Crystal  Space group  Method  Remark  Photon energy hν at the 1 per micron onset of direct absorption [eV]  Theoretical energy difference ΔE (absorption onset minus band gap) [eV]  Photon energy hν at the 10 per micron onset of direct absorption [eV]  Direct contribution to the absorption coefficient at 589 nm [per μm]  Ideal solar conversion efficiency of a 0.5 micron thick PV cell without phonon-assisted absorption [%]
monoclinic F6KRb2Yb  P21/c, monoclinic  r2SCAN shifted to the HSE06 gap  -  9.03  2.22  10.32  0.00  0.0
trigonal Br6LiNpRb  P-31c, trigonal  r2SCAN+rVV10 shifted to the HSE06 gap  -  3.28  0.03  3.88  0.00  0.9
monoclinic CdO7P2Sr  P21/c, monoclinic  r2SCAN shifted to the HSE06 gap  -  6.55  0.86  7.35  0.00  0.0
C11H13NO2  C2  r2SCAN+rVV10 shifted to the HSE06 gap  -  4.27  0.15  4.33  0.00  0.0
triclinic C10H6BrN3S  P-1, triclinic  r2SCAN+rVV10 shifted to the HSE06 gap  -  3.29  0.06  3.41  0.00  2.1
trigonal BaF6InV  P3m1, trigonal  r2SCAN+U shifted to the HSE06 gap  -  3.41  0.26  5.86  0.00  0.5
monoclinic Ag2MgO6Se2  C2/m, monoclinic  r2SCAN shifted to the HSE06 gap  -  3.67  0.04  4.56  0.00  0.6
orthorhombic ordered Sr0.5Ca0.5CO3  Pmc21, orthorhombic  r2SCAN shifted to the HSE06 gap  -  7.19  0.41  8.35  0.00  0.0
triclinic K4O5W  P-1, triclinic  r2SCAN shifted to the HSE06 gap  -  5.19  0.25  5.42  0.00  0.0
RbTl2PaF8  I-4m2  r2SCAN shifted to the HSE06 gap  -  4.90  0.04  4.91  0.00  0.0
K2PdCl2F4  I4/mmm  r2SCAN shifted to the HSE06 gap  -  3.50  0.63  3.94  0.00  1.5
triclinic C18H13Br  P-1, triclinic  r2SCAN+rVV10 shifted to the HSE06 gap  -  4.13  0.02  4.31  0.00  0.0
NiMn3O8  R-3m  r2SCAN+U shifted to the HSE06 gap  -  2.96  0.17  3.20  0.00  4.9
triclinic O8P2SnSrZn  P-1, triclinic  r2SCAN shifted to the HSE06 gap  -  4.53  0.01  4.53  0.00  0.0
monoclinic AgF11PdZr2  C2/m, monoclinic  r2SCAN shifted to the HSE06 gap  -  3.17  0.01  4.50  0.00  1.6
monoclinic BrF2RbTl2  P21/m, monoclinic  r2SCAN+rVV10 shifted to the HSE06 gap  -  4.13  0.37  4.20  0.00  0.0
tetragonal AlBaGaSe4  P4/nbm, tetragonal  r2SCAN+rVV10 shifted to the HSE06 gap  -  3.37  0.49  3.90  0.00  1.7
trigonal Cl6NaTeTl  P-31c, trigonal  r2SCAN+rVV10 shifted to the HSE06 gap  -  3.10  0.02  3.46  0.00  3.4
triclinic Mg2Nb2O7  P-1, triclinic  r2SCAN shifted to the HSE06 gap  -  5.15  0.15  5.49  0.00  0.0
monoclinic Ba3Cl2O2  C2/m, monoclinic  r2SCAN+rVV10 shifted to the HSE06 gap  -  4.51  0.65  5.71  0.00  0.0
monoclinic Cs3DyLa2S6  C2/m, monoclinic  r2SCAN+rVV10 shifted to the HSE06 gap  4f levels left out  3.50  0.29  3.70  0.00  1.2
tetragonal CdCeO8V2  I-4m2, tetragonal  r2SCAN shifted to the HSE06 gap  -  3.28  0.03  3.38  0.00  2.4
hexagonal Co2H9Rb3  P63/mmc, hexagonal  r2SCAN shifted to the HSE06 gap  -  4.03  0.09  6.22  0.00  0.0
rhombohedral Br6CrLiNa2  R3, rhombohedral  r2SCAN+U+rVV10 shifted to the HSE06 gap  -  3.39  0.13  3.44  0.00  1.7
Na2ZrF6  P21/c  r2SCAN shifted to the HSE06 gap  -  8.91  0.12  9.13  0.00  0.0
monoclinic CsH6Rb5  C2/m, monoclinic  r2SCAN+rVV10 shifted to the HSE06 gap  -  3.73  0.01  3.99  0.00  0.5
orthorhombic AlKO2  -  r2SCAN shifted to the HSE06 gap  -  6.77  0.90  7.33  0.00  0.0
orthorhombic O2Si  Cmcm, orthorhombic  r2SCAN shifted to the HSE06 gap  -  9.09  1.91  9.50  0.00  0.0
orthorhombic NNaO2  Imm2, orthorhombic  r2SCAN shifted to the HSE06 gap  -  4.58  0.19  4.59  0.00  0.0
monoclinic K3O8P2Tm  P21/m, monoclinic  r2SCAN shifted to the HSE06 gap  4f levels left out  7.70  0.61  8.14  0.00  0.0
triclinic C6H9F6NdO9  P-1, triclinic  r2SCAN+rVV10 shifted to the HSE06 gap  4f levels left out  6.60  0.19  7.27  0.00  0.0
tetragonal LiMgPSe4  I-4, tetragonal  r2SCAN+rVV10 shifted to the HSE06 gap  -  3.21  0.54  3.92  0.00  2.5